{"formula": "Ti3Pd5", "sg": "P4/mmm", "xc": "vdW-DF3-opt1", "density of states within about 0.2 eV of the Fermi energy [states/eV per atom]": 0.673}
{"formula": "FeV3P4", "sg": "Pm", "xc": "DFT-r2SCAN", "remark": "doubtful", "density of states within about 0.2 eV of the Fermi energy [states/eV per atom]": 0.430, "spin polarization near the Fermi level [%]": 7.90, "largest on-site spin moment [μB]": 1.837}
{"formula": "CaRu₂BSi₂", "sg": "P4/mmm", "xc": "BLYP", "density of states within about 0.2 eV of the Fermi energy [states/eV per atom]": 0.335}
{"formula": "Ir-Pt compound Ir₈Pt", "sg": "I4/mmm", "xc": "DFT-r2SCAN", "density of states within about 0.2 eV of the Fermi energy [states/eV per atom]": 0.958, "isotropic shear modulus μ (Hill approximation) [GPa]": 215.8, "Young's modulus (Voigt–Reuss–Hill average) [GPa]": 540.6, "c11 [GPa]": 666.2, "c12 [GPa]": 178.9, "c13 [GPa]": 244.5}
{"formula": "Ni3Fe3Cu2", "sg": "Cmmm", "xc": "HSE12s", "remark": "doubtful: the cell isn't fully relaxed", "density of states within about 0.2 eV of the Fermi energy [states/eV per atom]": 0.363, "spin polarization near the Fermi level [%]": -43.06, "largest on-site spin moment [μB]": 3.523}
{"formula": "Ti4SnSiC2", "sg": "P-6m2", "case": "-0.5% uniaxial strain along [11-20]", "xc": "DFT (LDA)", "density of states within about 0.2 eV of the Fermi energy [states/eV per atom]": 0.413}
{"formula": "Nb-Rh-Zn compound NbRh₂Zn", "sg": "Fm3̄m", "xc": "DFT-r2SCAN", "density of states within about 0.2 eV of the Fermi energy [states/eV per atom]": 0.732, "avg. Fermi velocity v_F [10⁵ m/s]": 2.895}
{"formula": "WRu4", "sg": "I4/m", "xc": "DFT-HSE06", "density of states within about 0.2 eV of the Fermi energy [states/eV per atom]": 0.785}
{"formula": "GaAl₂BP₄", "sg": "Imm2", "xc": "DFT (LDA)", "density of states within about 0.2 eV of the Fermi energy [states/eV per atom]": 0.254}
{"formula": "Pt₂B (platinum boride)", "sg": "Pnnm", "case": "at 16 GPa", "xc": "DFT (LDA)", "density of states within about 0.2 eV of the Fermi energy [states/eV per atom]": 0.241}
{"formula": "Cd₃N (cadmium nitride)", "sg": "P6̄m2", "xc": "HLE17", "density of states within about 0.2 eV of the Fermi energy [states/eV per atom]": 0.529, "avg. Fermi velocity v_F [10⁵ m/s]": 4.932}
{"formula": "AlB₃N₃Sb", "sg": "P6̄m2", "case": "on the lattice of AlB3N3As", "xc": "rev-vdW-DF2", "density of states within about 0.2 eV of the Fermi energy [states/eV per atom]": 0.107}
{"formula": "Ti-Co-Ni-Zn compound TiCoNiZn", "sg": "F4̄3m", "xc": "DFT-HSE06", "density of states within about 0.2 eV of the Fermi energy [states/eV per atom]": 0.647, "avg. Fermi velocity v_F [10⁵ m/s]": 3.741, "c11 [GPa]": 89.07, "c12 [GPa]": 233.2, "c44 [GPa]": 114.5}
{"formula": "Co-Ni-Cu compound CoNiCu", "sg": "P3m1", "case": "at 12 GPa", "xc": "DFT (LDA)", "density of states within about 0.2 eV of the Fermi energy [states/eV per atom]": 0.983, "avg. Fermi velocity v_F [10⁵ m/s]": 3.135, "spin polarization near the Fermi level [%]": -60.07, "largest on-site spin moment [μB]": 1.401, "magnetocrystalline anisotropy energy E_MCA (positive favors an easy axis) [meV atom⁻¹]": 0.048, "magnetocrystalline anisotropy energy density (positive for an easy axis) [MJ/m³]": 0.773}
{"formula": "Cd3N2", "sg": "P-3m1", "xc": "DFT-HSE06", "density of states within about 0.2 eV of the Fermi energy [states/eV per atom]": 0.062}
{"formula": "La-Zn-Ga compound LaZnGa₃", "sg": "I4̄m2", "case": "+3.6% shear strain between [100] and [001]", "xc": "DFT-PBEsol", "density of states within about 0.2 eV of the Fermi energy [states/eV per atom]": 0.262, "strain-induced change in total energy [meV atom⁻¹]": 1.497, "tangential stress [GPa]": 1.194}
{"formula": "PtRe₂Se₂Te₄", "sg": "P6̄m2", "xc": "mBEEF", "density of states within about 0.2 eV of the Fermi energy [states/eV per atom]": 0.783, "spin polarization near the Fermi level [%]": 9.41, "largest on-site spin moment [μB]": 0.429}
{"formula": "CoGe₂ (cobalt germanide)", "sg": "C2/m", "xc": "DFT-HSE06", "density of states within about 0.2 eV of the Fermi energy [states/eV per atom]": 0.326}
{"formula": "IrB (iridium boride)", "sg": "Cmcm", "case": "+1.5% biaxial strain in the (010) plane", "xc": "PBEsol+D3(BJ)+SOC", "density of states within about 0.2 eV of the Fermi energy [states/eV per atom]": 0.117, "strain-induced change in total energy [meV atom⁻¹]": 8.340, "avg. in-plane stress (+ = tension) [GPa]": 8.186}
{"formula": "Hf₄C₂AsS", "sg": "P6̄m2", "xc": "DFT-PBEsol", "density of states within about 0.2 eV of the Fermi energy [states/eV per atom]": 0.331}
{"formula": "Ti2Zr2O", "sg": "P4/mmm", "case": "+1.6% biaxial strain in the (110) plane", "xc": "LAK", "density of states within about 0.2 eV of the Fermi energy [states/eV per atom]": 0.895, "strain-induced change in total energy [meV atom⁻¹]": 6.689, "avg. in-plane stress (+ = tension) [GPa]": 4.078}
{"formula": "Zr₄O₂SbS", "sg": "P6̄m2", "xc": "DFT-r2SCAN", "density of states within about 0.2 eV of the Fermi energy [states/eV per atom]": 0.478}
{"formula": "Ir-Sn compound IrSn₂", "sg": "I4/mcm", "case": "on the lattice of CoSn2", "xc": "DFT-r2SCAN", "density of states within about 0.2 eV of the Fermi energy [states/eV per atom]": 0.268}
{"formula": "D019 Ni₃In", "case": "-0.8% uniaxial strain along [0001]", "xc": "HSEsol", "density of states within about 0.2 eV of the Fermi energy [states/eV per atom]": 0.378, "spin polarization near the Fermi level [%]": -29.13, "largest on-site spin moment [μB]": 0.626}